Computed values

HSE06-D3(BJ)//r2SCAN+rVV10 with a ωB97M-V cluster correction gives the reaction Si-N-H* + AlMe3 → Si-N-AlMe2* + CH4 (next cycle's ligand exchange; following N-H* + SiCl4 → N-SiCl3* + HCl and then N-SiCl3* + NH3 → N-SiCl2(NH2)* + HCl and then N-SiCl2(NH2)* + NH3 → N-SiCl(NH2)2* + HCl and then N-SiCl(NH2)2* + NH3 → N-Si(NH2)3* + HCl; the grafted Si is bonded to one NH of the surface) on β-Si3N4(0001) surface with 6.0 NH2/nm² and 6.0 NH/nm² (1.50 nm² cell) (remark: r2SCAN+rVV10 missed its lab check on barriers) a reaction barrier with respect to the adsorbed initial state of 1.40 eV, an ETS relative to the separated reactants of -0.18 eV and an E(TS) − E(adsorbed products) of 2.00 eV.
transition-state theory with Eckart tunneling on PW6B95-D3(BJ)//ωB97X-D3(BJ) predicts that the addition reaction MoO2Br2 + HBr → MoO(OH)Br3 in the gas phase (remark: not checked against measurements; part of the path wasn't followed, so the barrier may be higher; may be far slower at low pressure) has a log10 k_HPL at 100 °C (k in cm³/molecule/s) of -21.2, a log10 k_HPL at 200 °C (k in cm³/molecule/s) of -19.6, a log10 k_HPL at 300 °C (k in cm³/molecule/s) of -18.6 and a log10 k_HPL at 400 °C (k in cm³/molecule/s) of -17.8.
harmonic transition-state theory on optB88-vdW//rev-vdW-DF2 predicts that the reaction Ti(CH3)Cp2* → Ti(CH3)(Cp)* + (Cp)* on N/Ti-terminated TiN(100) (remark: the same calculation in rev-vdW-DF2 missed its lab check on barriers) has a log10(k1/s⁻¹), forward step, T = 200 °C of 11.7, a log10(k1/s⁻¹), forward step, T = 300 °C of 11.9, a log10(k1/s⁻¹), forward step, T = 400 °C of 12.1 and a log10 of the reverse reaction rate per site in s⁻¹ at unit coverages and 300 °C of 9.8.
DFT-HSE06 predicts that C_O accompanied by added H near the interface of an a-SiO2 layer on a-InGaZnO4 (model #2) (6.6 Å into the amorphous InGaZnO4 from interface 1) (remark: one site in one model; shallow levels aren't counted; the passivant doesn't stay bonded at the defect; includes a wider rearrangement of the stack; its depth differs with its charge) has a stable charge state at the VBM of amorphous InGaZnO4 of 7 e and a stable charge q with the Fermi energy at the amorphous InGaZnO4 conduction-band edge of -1 e.